Relaxed structures from a DFT study of SiMe3Cl adsorbed on hydroxylated monoclinic ZrO2(-111), with 2.3 terminal OH, 2.3 bridging OH and 2.3 H2O per nm²

They can include metastable forms and reference structures, such as a clean host or a free molecule. Learned potentials proposed many of the starting structures, and made any amorphous part.

A slab (C3ClH33O84SiZr36), relaxed in r2SCAN+rVV10 with the first 54 atoms held:
158
Lattice="11.9703 0 0 -4.9808 11.1149 0 0 0 32" pbc="T T F"
H 5.86 0.413 5.001
H 0.212 4.119 5
H 6.529 7.819 5
H 2.756 1.686 5.136
H 9.077 5.382 5.142
H 3.428 9.094 5.138
O 3.111 2.58 5.241
H 2.304 3.185 5.204
O -2.541 6.278 5.242
H 8.622 6.88 5.203
O 3.781 9.988 5.242
H 2.974 10.592 5.203
O 6.649 0.411 5.551
O 0.999 4.117 5.552
O 7.317 7.815 5.551
H 7.423 2.475 5.791
H 1.771 6.178 5.792
H -3.879 9.885 5.791
O 7.936 3.178 6.227
O 2.284 6.881 6.227
O -3.366 10.587 6.227
O 10.723 0.509 6.805
O 5.073 4.215 6.805
O -0.578 7.92 6.805
O 4.259 0.51 6.94
O -1.391 4.214 6.941
O 4.928 7.92 6.941
Zr 9.599 2.321 7.351
Zr 3.822 2.596 7.441
Zr 3.949 6.026 7.35
Zr -1.828 6.301 7.441
Zr -1.702 9.731 7.35
Zr 4.492 10.006 7.441
O 8.315 0.715 7.514
O 2.665 4.42 7.515
O -2.986 8.125 7.513
Zr 6.312 0.16 7.612
O 1.773 2 7.566
Zr 0.662 3.865 7.612
O 8.094 5.705 7.568
Zr 6.982 7.569 7.612
O 2.442 9.41 7.565
Zr 0.514 0.441 7.912
Zr 6.833 4.146 7.912
Zr 1.183 7.851 7.912
O 5.869 2.146 8.228
O 0.219 5.851 8.228
O 6.539 9.556 8.228
O -0.573 2.288 8.497
O 5.747 5.994 8.497
O 0.096 9.698 8.497
O 8.567 3.174 8.825
O 2.917 6.88 8.825
O -2.733 10.584 8.825
O 3.775 2.887 9.494
O -1.88 6.604 9.49
O 4.442 10.305 9.493
O 6.676 0.21 9.89
O 1.025 3.902 9.875
O 7.344 7.608 9.878
O 0.219 0.332 10.048
O 6.542 4.033 10.049
O 0.887 7.748 10.051
Zr 5.518 2.041 10.398
Zr -0.133 5.751 10.395
Zr 6.189 9.451 10.398
O -1.406 4.163 10.641
O 4.249 0.458 10.659
Zr -0.258 2.342 10.655
Zr 6.063 6.049 10.659
O 4.921 7.864 10.655
Zr 0.407 9.764 10.698
O 9.732 1.734 10.845
Zr 8.593 3.561 10.84
O 4.087 5.435 10.833
Zr 2.936 7.263 10.839
O -1.563 9.146 10.854
Zr -2.708 10.964 10.85
Zr 8.473 0.141 11.079
Zr 2.818 3.856 11.068
Zr -2.833 7.557 11.076
O 1.791 1.854 11.439
O 8.105 5.562 11.441
O 2.456 9.271 11.435
O 7.309 1.999 11.647
O 1.659 5.705 11.598
O -3.986 9.411 11.608
O 4.583 2.996 11.989
O -1.091 6.7 11.977
O 5.23 10.392 11.984
O -0.242 2.722 12.671
O 6.071 6.39 12.691
O 0.424 10.129 12.735
O 8.902 3.624 12.994
O 3.266 7.31 12.985
O -2.366 11.031 13.033
O 8.106 0.034 13.241
O 2.468 3.76 13.206
O -3.205 7.439 13.232
Zr 1.491 1.76 13.573
Zr 7.823 5.454 13.59
Zr 2.17 9.148 13.572
Zr 7.683 2.022 13.833
Zr 2.018 5.725 13.849
O 0.242 0.191 13.892
O 0.014 5.164 13.938
O 0.921 7.577 13.926
Zr -3.614 9.434 13.858
Zr 4.513 3.316 14.019
O 6.579 3.873 13.978
Zr -1.139 7.002 14.018
O 6.355 8.871 13.982
Zr 5.189 10.707 14.027
O 5.689 1.464 14.06
Zr -1.273 3.586 14.154
Zr 5.046 7.292 14.156
Zr -0.626 11.014 14.273
O 9.732 1.667 14.454
O 4.066 5.392 14.535
O -1.561 9.036 14.49
O 3.253 1.751 14.661
O -2.39 5.393 14.693
O 3.94 9.085 14.675
O 0.39 2.735 15.255
O 6.7 6.406 15.285
O 1.159 10.034 15.3
H 0.904 3.45 15.678
H 7.223 7.081 15.746
H 1.715 10.711 15.726
O 1.671 5.373 15.907
O -3.893 9.315 15.928
O -0.396 6.99 16.236
O 5.869 10.713 16.233
O 5.065 3.497 16.285
H 5.468 4.38 16.291
H 0.369 6.336 16.265
H 0.042 7.852 16.266
H 6.739 10.211 16.273
H 11.052 0.521 16.436
Cl 7.525 1.706 16.439
H -3.066 9.308 16.418
H 5.816 2.877 16.463
H 2.464 5.362 16.452
O -0.878 10.947 16.594
H -0.11 10.35 16.661
H 1.504 1.381 17.091
H 2.788 2.569 17.298
C 2.298 1.712 17.763
Si 3.512 0.364 18.1
H -3.234 9.757 18.487
H 5.458 1.798 18.648
H 1.834 2.038 18.698
H -1.634 9.125 18.893
C -2.27 10.014 18.931
C 4.97 0.933 19.1
H 5.725 0.149 19.202
H -2.45 10.238 19.985
H 4.649 1.212 20.107

A slab (H24O84Zr36), relaxed in r2SCAN+rVV10 with the first 54 atoms held:
144
Lattice="11.9703 0 0 -4.9808 11.1149 0 0 0 28" pbc="T T F"
H 5.86 0.413 5.001
H 0.212 4.119 5
H 6.529 7.819 5
H 2.756 1.686 5.136
H 9.077 5.382 5.142
H 3.428 9.094 5.138
O 3.111 2.58 5.241
H 2.304 3.185 5.204
O -2.541 6.278 5.242
H 8.622 6.88 5.203
O 3.781 9.988 5.242
H 2.974 10.592 5.203
O 6.649 0.411 5.551
O 0.999 4.117 5.552
O 7.317 7.815 5.551
H 7.423 2.475 5.791
H 1.771 6.178 5.792
H -3.879 9.885 5.791
O 7.936 3.178 6.227
O 2.284 6.881 6.227
O -3.366 10.587 6.227
O 10.723 0.509 6.805
O 5.073 4.215 6.805
O -0.578 7.92 6.805
O 4.259 0.51 6.94
O -1.391 4.214 6.941
O 4.928 7.92 6.941
Zr 3.949 6.026 7.35
Zr -1.702 9.731 7.35
Zr 9.599 2.321 7.351
Zr 3.822 2.596 7.441
Zr -1.828 6.301 7.441
Zr 4.492 10.006 7.441
O 8.315 0.715 7.514
O 2.665 4.42 7.515
O -2.986 8.125 7.513
Zr 6.312 0.16 7.612
O 1.773 2 7.566
Zr 0.662 3.865 7.612
O 8.094 5.705 7.568
Zr 6.982 7.569 7.612
O 2.442 9.41 7.565
Zr 0.514 0.441 7.912
Zr 6.833 4.146 7.912
Zr 1.183 7.851 7.912
O 5.869 2.146 8.228
O 0.219 5.851 8.228
O 6.539 9.556 8.228
O -0.573 2.288 8.497
O 5.747 5.994 8.497
O 0.096 9.698 8.497
O 8.567 3.174 8.825
O 2.917 6.88 8.825
O -2.733 10.584 8.825
O 3.785 2.919 9.496
O -1.875 6.619 9.487
O 4.449 10.313 9.492
O 6.686 0.225 9.871
O 1.026 3.9 9.877
O 7.346 7.614 9.877
O 6.539 4.034 10.05
O 0.881 7.744 10.049
O 0.222 0.338 10.051
Zr 5.516 2.04 10.385
Zr -0.133 5.752 10.395
Zr 6.195 9.452 10.397
O 4.239 0.463 10.577
O -1.405 4.157 10.617
O 4.913 7.87 10.637
Zr -0.261 2.342 10.667
Zr 6.056 6.055 10.658
Zr 0.422 9.764 10.656
Zr 8.599 3.569 10.83
O 9.731 1.737 10.868
O 4.092 5.436 10.876
Zr 2.927 7.288 10.863
O -1.543 9.148 10.895
Zr -2.7 10.978 10.857
Zr 8.468 0.124 11.078
Zr 2.808 3.861 11.072
Zr -2.829 7.563 11.073
O 1.789 1.87 11.443
O 8.107 5.568 11.429
O 2.444 9.288 11.43
O 7.306 2.011 11.646
O 1.656 5.7 11.596
O -3.983 9.416 11.608
O 4.562 2.941 12.011
O -1.125 6.639 11.982
O 5.235 10.39 11.984
O 0.471 10.308 12.643
O -0.232 2.745 12.699
O 6.1 6.451 12.679
O 8.939 3.649 12.986
O 3.271 7.327 13
O -2.365 11.068 13.016
O 8.129 0.068 13.236
O 2.465 3.765 13.231
O -3.198 7.46 13.233
Zr 1.54 1.759 13.589
Zr 7.846 5.487 13.568
O 0.874 7.586 13.714
Zr 2.094 9.239 13.682
Zr 7.703 2.061 13.779
Zr 2.025 5.759 13.841
O 0.245 0.213 13.895
O 6.569 3.93 13.886
Zr -3.611 9.468 13.853
Zr 4.539 3.326 14.002
Zr -1.134 7.033 14.022
O 6.351 8.886 13.988
Zr 5.188 10.707 14.025
O 0.038 5.175 14.069
Zr 5.033 7.318 14.13
O 5.771 1.552 14.226
Zr -1.26 3.598 14.178
Zr -0.503 10.976 14.233
O 9.689 1.68 14.541
O 4.079 5.39 14.512
O -1.6 9.091 14.479
O 3.298 1.755 14.729
O -2.389 5.413 14.703
O 3.942 9.117 14.693
O 0.974 9.991 15.169
O 0.381 2.675 15.305
O 6.656 6.363 15.307
H 0.898 3.342 15.776
H 7.178 7.034 15.777
O 1.781 5.805 15.935
O -3.931 9.272 15.928
O 7.743 2.57 16.046
H 5.755 4.708 16.074
H 0.011 8.216 16.092
H 11.29 0.585 16.249
H 0.482 6.725 16.239
O -0.337 7.307 16.164
O 5.932 10.807 16.23
O 5.39 3.831 16.332
H 6.736 10.198 16.269
H 6.878 2.803 16.433
H 2.591 5.933 16.435
H -3.134 9.248 16.465
H 8.205 1.934 16.601
H 4.685 4.014 16.961
